Ba₂YBiO₆ (C2/m, monoclinic) was studied in HSE06, where its calculated minimum direct band gap equals 3.74 eV, its calculated Eg (with SOC) equals 3.79 eV and its calculated Eg^dir (with SOC) equals 3.79 eV.

Within r²SCAN, Mg₂Ir₅ZnB₂ (P4/mbm, tetragonal) is found to have an average Bader charge of Mg of 1.66 e, an average Bader charge of Ir of -0.83 e, an average Bader charge of Zn of 0.46 e and an average Bader charge of B of 0.18 e.

Within r²SCAN, V₅Mo₂Al₂ (P1̄, triclinic) is found to have an enthalpy of formation of -0.15 eV/atom.

HgTl₂Pb₂ (I4/mmm, tetragonal) was studied in r²SCAN, where its Im ε_inter at ħω = 0.5 eV equals 46, its Im ε_inter at ħω = 0.75 eV equals 44, its Im ε_inter at ħω = 1 eV equals 45, its Im ε_inter at ħω = 1.25 eV equals 42, its Im ε_inter at ħω = 1.5 eV equals 40 and its Im ε_inter at ħω = 2 eV equals 24.

MgSeO₄ (magnesium selenate) (Cmce, orthorhombic) was studied in r²SCAN, where its Vzz at the Mg nucleus equals 0.61 ×10²¹ V/m², its quadrupole asymmetry parameter for magnesium equals 0.50, its abs(CQ) for Mg equals 2.92 MHz, its frequency of the uppermost Mg NQR line equals 0.838 MHz, its Vzz at the Se nucleus equals 2.85 ×10²¹ V/m² and its quadrupole asymmetry parameter for selenium equals 0.48.

Within HSE06, Cu₂CdSiSe₄ (I4̄2m, tetragonal) is found to have a calculated minimum direct band gap of 1.52 eV and a calculated Eg (with SOC) of 1.48 eV.

Within HSE06, KLiBe₂Cl₆ (R3̄, rhombohedral) is found to have a calculated bandgap energy of 7.26 eV.

Within r²SCAN+U, MnSe2O5 (Pbcn) is found to have a bulk elastic modulus of 59 GPa.